AlCd (space group P-6m2), superlattice, 3/3 stacking / GGA-PBEsol / electronic DOS in a window of about ±0.4 eV centered on the Fermi energy: 0.381 states/eV per atom